First-principles data

r2SCAN+rVV10 gives a polar o-phase (Pca21) Hf$_{0.5}$Zr$_{0.5}$O$_{2}$ (010) film with 2 layers of metal ions and vacuum on both sides (polar along c, Hf and Zr alternating plane by plane, in-plane lattice vectors relaxed, areas kept as cut, clean) (remark: this method missed its lab check; the film left that phase as it relaxed, and what it became depends on the search) a (d_1,2 − d$_{bulk}$)/d$_{bulk}$ for cation planes numbered from the surface (mean over both sides of the slab) of 2.5 %.

r2SCAN+rVV10 predicts that a free-standing (112) slab of tetragonal (P42/nmc) HfO$_{2}$ with 8 cation layers (top and bottom surfaces each with 1 × (3 O removed, 2 N put in their place) per 36 Å² in-plane cell, indices in the 3.6 × 3.6 × 5.2 Å basis) (remark: not checked against measurements; it may have no barrier to the lower form; only metastable) has a (d_1,2 − d$_{bulk}$)/d$_{bulk}$ for cation planes numbered from the surface (mean over both sides of the slab) of -22.1 %, a (d_2,3 − d$_{bulk}$)/d$_{bulk}$ for cation planes numbered from the surface (mean over both sides of the slab) of 8.7 %, a (d_3,4 − d$_{bulk}$)/d$_{bulk}$ for cation planes numbered from the surface (mean over both sides of the slab) of -0.9 % and a (d_4,5 − d$_{bulk}$)/d$_{bulk}$ for cation planes numbered from the surface (mean over both sides of the slab) of 1.8 %.

r2SCAN+rVV10 predicts that a polar o-phase (Pca21) ZrO$_{2}$ (001) film with 3 layers of metal ions and vacuum on both sides (polar axis: c, adsorbates: none) (remark: this method missed its lab check; it may have no barrier to the lower form; only metastable) has a relative change in interlayer spacing from the bulk value for cation layers 1 and 2 (layer 1 at the positive face of the polarisation) of -3.4 % and a relative change in interlayer spacing from the bulk value for cation layers 2 and 3 (layer 1 at the positive face of the polarisation) of -0.6 %.

r2SCAN+rVV10 gives a free-standing (11-20) film of 10 cation layers cut from α (corundum, R-3c) Ga2O3 (indexed on a 5.0 × 5.0 × 13.4 Å cell, bare) (remark: this method missed its lab check) a (d_1,2 − d$_{bulk}$)/d$_{bulk}$ for cation planes numbered from the surface (mean over both sides of the slab) of 3.3 %, a (d_2,3 − d$_{bulk}$)/d$_{bulk}$ for cation planes numbered from the surface (mean over both sides of the slab) of 0.1 %, a (d_3,4 − d$_{bulk}$)/d$_{bulk}$ for cation planes numbered from the surface (mean over both sides of the slab) of 0.0 %, a (d_4,5 − d$_{bulk}$)/d$_{bulk}$ for cation planes numbered from the surface (mean over both sides of the slab) of -0.1 % and a (d_5,6 − d$_{bulk}$)/d$_{bulk}$ for cation planes numbered from the surface (mean over both sides of the slab) of -0.1 %.

r2SCAN+rVV10 gives an isolated GaN(0001) slab of 6 cation planes built from the P6_3mc wurtzite phase (OH⁻/H⁺ adsorbed on the positive/negative polar surface, 4 of each per 2×2 supercell of area 35 Å²) (remark: not checked against measurements; the relaxation didn't fully converge) a relative change in interlayer spacing from the bulk value for cation layers 1 and 2 (layer 1 at the positive face of the polarisation) of 16.6 %, a relative change in interlayer spacing from the bulk value for cation layers 2 and 3 (layer 1 at the positive face of the polarisation) of 0.0 %, a relative change in interlayer spacing from the bulk value for cation layers 3 and 4 (layer 1 at the positive face of the polarisation) of 0.6 %, a relative change in interlayer spacing from the bulk value for cation layers 4 and 5 (layer 1 at the positive face of the polarisation) of 0.6 % and a relative change in interlayer spacing from the bulk value for cation layers 5 and 6 (layer 1 at the positive face of the polarisation) of 0.8 %.